Computed values

LaAu5 (space group F-43m) by HSE12s -> theoretical bandgap energy 0.00 eV
YNi3Zn2 (space group P6/mmm) by DFT-HSE06 -> theoretical bandgap energy 0.00 eV
Pb2O3 (space group P2_1/c), uniaxial strain ∥ [100]: +2% by DFT-r2SCAN -> theoretical bandgap energy 1.39 eV
Li3Tl (space group Fm-3m), +0.5% biaxial strain parallel to (111) by DFT-HSE06 -> theoretical bandgap energy 0.00 eV
InHgF3 (space group Pm-3m) by TASK -> theoretical bandgap energy 2.93 eV
Tl2Ga3P3S3 (space group Pm) by DD-RSH-CAM -> theoretical bandgap energy 1.66 eV
CdI2-type HfSe2, applied [1-100]–[0001] shear of +3% by HSE06+D3 -> theoretical bandgap energy 1.12 eV; vs expt.: unstrained HfSe2 (P-3m1): band gap = 1.13 eV
RuAsTe (space group P2_1/c), applied [100]–[010] shear of +5.4% by DFT-HSE06 -> theoretical bandgap energy 1.62 eV